Calculated properties

When diamond(100)-(2×1), with one H on each dimer atom, after replacing 11.9 H per nm² by Br (surface unit cell of 1.01 nm²) is calculated with r²SCAN+rVV10 (remark: a rebuilt layer, which a real surface needn't reach; this method missed its lab check on level shifts), the modification-induced vacuum level shift, measured against the potential deep inside the slab is 2.07 eV.

When InN (P63mc) (wurtzite structure, in tension along [10-10], other stresses relaxed) is calculated with RPBE, the true stress at 15% elongation is 19.0 GPa, the true stress at 17.5% elongation is 20.7 GPa, the true stress at 20% elongation is 21.3 GPa, the true stress at 22.5% elongation is 20.9 GPa and the true stress at 25% elongation is 4.57 GPa.

When Cu migration by the vacancy mechanism in RhSi (Pnma) (on Rh's site, paired with a vacancy of Rh, axes b < a < c) is calculated with optB86b-vdW on r²SCAN geometries (remark: not checked against measurements), the binding energy of the solute–vacancy pair (positive values mean binding) is 0.39 eV.

When a vacant As site close to the coherent, pseudomorphic Al0.25Ga0.75As/GaAs(001) interface (at a depth of 5.0 Å in the Al0.25Ga0.75As from interface 1, with 1 Al + 3 Ga as nearest neighbors) is calculated with r2SCAN (remark: one site in one model; includes a wider rearrangement of the stack; not converged with the cell's size; the same calculation in HSE06 missed its lab check), the effective Hubbard correlation energy U of the defect at charge -1 is 0.44 eV.

When Ga in solid solution in orthorhombic IrSi (Pnma, #62) (Δμi ≤ 0 and vacancy E_f ≥ 0 as the only bounds on the rich limits, no limits from other compounds) is calculated with RPBE on r²SCAN geometries (remark: not checked against measurements), the equilibrium activation energy for diffusion by the interstitial mechanism, relative to its most stable site (Ir-rich limit) is 2.96 eV and the equilibrium activation energy for diffusion by the interstitial mechanism, relative to its most stable site (Si-rich limit) is 2.71 eV.

We ran HSE06//r²SCAN+rVV10 on fluorinated monoclinic ZrO2 (001) slab, 7.5 bridging F per nm², 2.8 O per nm² replaced by 2 F each (surface unit cell of 1.07 nm²) (remark: a rebuilt layer, which a real surface needn't reach) and found that its modification-induced vacuum level shift, measured against the potential deep inside the slab is 1.00 eV.

We ran r2SCAN on a free-standing 1.17 nm thick (10-10) film of Ru (P63/mmc) (10 atomic layers, both faces Ru-terminated and cut 0.78 Å above the next layer, with 8.7 H atoms/nm² adsorbed in an ordered layer on the top face) (remark: magnetic here, unlike the bulk, perhaps spuriously; functionals differ widely on its moments) and found that its density of states at the Fermi energy per conductor atom is 0.891 states/(eV atom).

We ran LDA on planar-constrained hexagonal h-Al0.75Sc0.25N with 8.33% of the cations replaced by Zn and 8.33% by Zr (fully relaxed Al28Sc12Zr4Zn4N48 supercell, one special quasi-random structure) (remark: not checked against measurements) and found that its a is 3.423 Å and its c lattice parameter is 4.300 Å.

When boron replacing silicon neighboring yttrium replacing hafnium in hafnon (HfSiO4) (charge state 0, Cs symmetry) is calculated with r2SCAN, the interatomic distance d_B–O from the defect B, averaged over 2 adjacent O atoms is 1.378 Å and the net integrated spin magnetization is 0 Bohr magnetons.

When magnesium-doped SiGe (F-43m) with a dopant concentration of 7.3×10²⁰ atoms/cm³ (3.12% of the silicon replaced) (ordered alloy, neutral dopants in a periodic supercell, undoped r2SCAN lattice parameters, without SOC) is calculated with TASK on r²SCAN geometries (remark: not checked against measurements), the hole Fermi energy Ev − EF of the undoped host at equal hole density in the rigid-band approximation is 0.501 eV and the density of states at the Fermi energy for a rigid-band model of the pristine host with equal hole density is 5e+21 per eV per cm³.

We ran PBEsol (partly with r²SCAN force constants) + T-matrix and Boltzmann transport on a substitutional niobium atom in Ge-I (q = +1, Nb relaxed off-site to a vacancy–interstitial-like geometry, no electron–phonon scattering, defect density 1e20 cm⁻³) (remark: the same calculation in r2SCAN missed its lab check on dopants that give free carriers; rough, as its electronic state depends on the k-points; the host's gap nearly or wholly closes in this functional; rough, as an atom is too loosely held to be harmonic; the force constants are rough; sensitive to a small gap between the defect's levels) and found that its average phonon-defect scattering rate at 0.5 THz due to force-constant changes only is 0.30 ns⁻¹, its average phonon-defect scattering rate at 1 THz due to force-constant changes only is 150 ns⁻¹, its average phonon-defect scattering rate at 1.5 THz due to force-constant changes only is 55 ns⁻¹, its average phonon-defect scattering rate at 2 THz due to force-constant changes only is 110 ns⁻¹, its average phonon-defect scattering rate at 3 THz due to force-constant changes only is 150 ns⁻¹ and its average phonon-defect scattering rate at 4 THz due to force-constant changes only is 240 ns⁻¹.

We ran r²SCAN with half a core hole on an O atom (neighbours Ga at 1.85 Å (which has 5 O), Ga at 1.87 Å (4 O), Ga at 1.98 Å (5 O)) in a-InGaO (In:Ga = 1:5) (defect-free quenched configuration #5, spectral broadening 1 eV, measured ZnO peak used as the energy calibration standard) (remark: not checked against measurements; a learned potential made the glass) and found that its peak absorption cross section at the oxygen K edge (1st peak out of 2) is 1.01 Mb and its peak absorption cross section at the oxygen K edge (2nd peak out of 2) is 0.87 Mb.

When interstitial iridium in low quartz (SiO2) (charge 0, spin 1/2, about C1 symmetry, nucleus: O with 2 Si at 1.61 to 1.62 Å, 3.37 Å from the atom with the most spin) is calculated with HSE06, the ¹⁷O A_iso is -2.82 MHz, the uniaxial hyperfine constant b of the oxygen-17 nucleus (A∥ = a + 2b) is -1.25 MHz, the electric quadrupole interaction constant eQV_zz/h of O-17 is -5.49 MHz, the ηQ is 0.17, the net spin within the atom's Voronoi cell is 0.011 electrons and the integrated p spin density inside the atomic PAW sphere is 0.004 electrons.

When the reaction O-H* + O-Ti(OH)3* → (O)2Ti(OH)2* + H2O (condensation; following O-H* + TiCl4 → O-TiCl3* + HCl and then O-TiCl3* + H2O → O-TiCl2(OH)* + HCl and then O-TiCl2(OH)* + H2O → O-TiCl(OH)2* + HCl and then O-TiCl(OH)2* + H2O → O-Ti(OH)3* + HCl; the grafted Ti is bonded to two O of the surface) on hydroxylated anatase TiO2(001), OH_t density = 4.7 nm⁻² (t = terminal) (surface cell area 1.28 nm²) is calculated with rev-vdW-DF2//r²SCAN+rVV10 (remark: not checked against measurements; the path ends above the lowest product, and the step's own rise may be far lower), the overall energy barrier including desorption (largest rise from any state to a later one) is 1.72 eV.

When a Cr adatom on Ta(100) is calculated with r²SCAN+rVV10 (remark: this method missed its lab check on barriers; functionals disagree on its spin), the hopping barrier along the easiest diffusion direction is 1.005 eV.

We ran r2SCAN on technetium replacing indium in c-In2O3 (In site, CN = 6 (O), d_avg = 2.19 Å, M = 2 μB (q = +2), 3 μB (q = +1), metastable at q = +1) (remark: this method missed its lab check) and found that its trap level Et − Ev (+2/+1) is 1.10 eV and its trap depth Ec − Et (+2/+1) is 0.57 eV.

We ran CCSD(T)//ωB97X-D3(BJ) on the protolytic elimination of CH4 from Ga(CH3)2(NH2) + NH3 to form Ga(CH3)(NH2)2 in the gas phase (remark: the same calculation in ωB97M-V missed its lab check on activation energies; its basis overbinds saddles with such heavy atoms, so the barrier is probably too low) and found that its ΔH‡ (298 K, singlet path, vs. separated reactants) is 93.4 kJ/mol.

We ran optB88-vdW//rev-vdW-DF2 on SiHCl2 on Si-terminated NbSi2(10-12) with 11.7 F atoms per nm² preadsorbed (1.53 nm² surface supercell) (remark: the same calculation in rev-vdW-DF2 missed its lab check on clean surfaces; the surface itself rearranges; the layer has a lower arrangement that the search missed; may include a further rebuilding of the surface) and found that its E_f [HCl(g)/SiH4(g)/H2(g) reference] is -2.75 eV.

When cubic TaC (Fm-3m, #225) (tensile loading in the [100] direction, uniaxial stress state) is calculated with RPBE (remark: past the first instability in r2SCAN), the true stress at 5% elongation is 24.7 GPa.

We ran BEEF-vdW on rev-vdW-DF2 geometries on an ordered monolayer of the thiol C11H24S (R-SH → RS* + ½ H2, R = undecyl) on bare Al(111) (4.15 molecules per nm², 2 per cell) (remark: not checked against measurements; a thicker slab binds a little more weakly) and found that its grafting energy per molecule from the vapour onto the ungrafted surface (favourable when negative) is -1.72 eV.

We ran HSE06 on vanadium replacing silicon in β-Si3N4 (charge 0, spin 1/2, about Cs symmetry, nucleus: Si with 4 N at 1.71 to 1.74 Å, 2.96 Å from the atom with the most spin, mean of 2 alike) (remark: the isotropic part lacks core polarization) and found that its ²⁹Si isotropic hyperfine coupling constant is -20.4 MHz and its ²⁹Si anisotropic hyperfine parameter b (with A∥ = a + 2b) is -1.65 MHz.

We ran rev-vdW-DF2 on an ordered monolayer of the carboxylic acid C13H23F3O2 (R-COOH → RCOO* + ½ H2, R = 12,12,12-trifluorododecyl) on (111) face of bare iridium (coverage 3.14 molecules nm⁻², 1 per surface cell) (remark: this kind of calculation missed its lab check) and found that its coating thickness t (highest atom of the surface before coating to highest atom of the monolayer, H ignored) is 13.2 Å.

We ran BEEF-vdW on rev-vdW-DF2 geometries on an ordered monolayer of the thiol C6H6S (R-SH → RS* + ½ H2, R = phenyl) on (111) face of bare nickel (coverage 3.21 molecules nm⁻², 1 per surface cell) (remark: not checked against measurements; uncertain by about 0.2 μB; a ring has leant over, and binds through its carbons) and found that its spin moment change Δms of the FM slab on coating is -1.1 μB per molecule.

When hafnium replacing aluminum neighboring interstitial hydrogen in rhombohedral perovskite AlLaO3 (charge 0, C1 symmetry, local vibrational mode: the highest of 3 found about its light atoms, mainly a stretch of Hf-H) is calculated with HSE06 at r²SCAN's lattice, the harmonic wavenumber ν̃ is 1646 1/cm.

We ran r²SCAN+rVV10 on rock salt AlN with P on 2.08% of the anion sites (stress-free, Al48PN47 cell) and found that its volume per cation site is 16.75 Å3.

We ran PW6B95-D3(BJ)//ωB97X-D3(BJ) on the product complex of the gas-phase abstraction Ti(CH3CH(CH3)O)4 + OH → Ti(CH3CH(CH2)O)(CH3CH(CH3)O)3 + H2O (doublet state) (remark: not checked against measurements) and found that its H − H(separated reactants) at 298 K is -84.4 kJ/mol.

When cobalt replacing aluminum in sapphire (Al2O3) (charge -1, spin 3/2, about C3 symmetry, nucleus: Al with 6 O at 1.86 to 1.98 Å, 3.44 Å from the atom with the most spin, mean of 3 alike) is calculated with DD-PBE0 on HSE06 geometries (remark: the isotropic part lacks core polarization), the ²⁷Al Fermi contact coupling A_iso is 0.68 MHz and the ²⁷Al anisotropic hyperfine constant b (A∥ = a + 2b) is 0.52 MHz.

When the reaction TiCl4* → TiCl3* + Cl* on Al-terminated γ-TiAl(110) precovered with 8.8 Cl per nm² (1.37 nm² cell) is calculated with harmonic transition-state theory on rev-vdW-DF2 (remark: this method missed its lab check on clean surfaces' barriers; the layer has a lower arrangement that the search missed; the surface itself rearranges; the layer rearranges into a higher form than its reference, and a lower one may exist; the search may have missed a lower arrangement of the layer; may include a further rebuilding of the surface; the layer is metastable; only an estimate, as no saddle converged; may be too fast, as any rise to the separated fragments isn't counted), the log10 of the reactive sticking coefficient at 300 °C, neglecting site blocking by the layer is -22.3.

We ran LAK on r²SCAN geometries on an In atom (bonded to 6 O; 2.91 Å from the defect) at interstitial H (charge +1; as a hydroxyl; nearest metals Ga at 2.5 Å, In at 2.6 Å, In at 2.9 Å, Ga at 3.1 Å and Ga at 3.2 Å) in a-InGaO (In:Ga = 1:1) (remark: such values missed their lab check, which had only other elements; a learned potential made the glass) and found that its ¹¹⁵In quadrupolar coupling constant C_Q is -250 MHz.

We ran HSE06 on r²SCAN+rVV10 geometries on lithium-substituted bulk Zn0.67Mg0.33O in the graphite-like hexagonal phase (sheets held planar, 4.17% of cations substituted, compensated by removing 2.08% of the oxygen) (fully relaxed Zn30Mg16Li2O47 supercell, one special quasi-random structure) (remark: this method missed its lab check) and found that its theoretical electronic band gap (counting any defect levels) is 2.94 eV.

When O interstitial at the As-core 30° Shockley partial dislocation in cubic GaAs (F-43m, #216) (Burgers vector 1/6⟨112⟩, line along ⟨110⟩, glide plane (111), core structure: glide set, with its core atoms paired along the line, one defect per 16.0 Å of line) is calculated with HSE06 on r²SCAN geometries (remark: not checked against measurements), the ground-state charge of the core-segregated defect with EF at the middle of the band gap is 0.00 e, the most stable charge state in the bulk with the Fermi level at mid-gap is 0.00 e, the 0/-2 charge-state transition energy at the dislocation core, referenced to the bulk valence band edge is 0.78 eV and the (0/-2) transition level above the bulk valence band maximum for the defect in bulk material is 1.26 eV.

When the gas-phase reaction HfCp2Cl2 + SiH3OSiOSiH3 → Hf(SiCl(OSiH3)2)Cp2Cl (second reactant: a molecular model of a twofold Si, which is a silylene; surface modeled: silica) is calculated with ωB97M-V//ωB97X-D3(BJ) (remark: not checked against measurements), the ΔGr at 1 bar and 200 °C is -8.5 kJ/mol, the ΔGr at 1 bar and 300 °C is 12.2 kJ/mol and the ΔGr at 1 bar and 400 °C is 32.8 kJ/mol.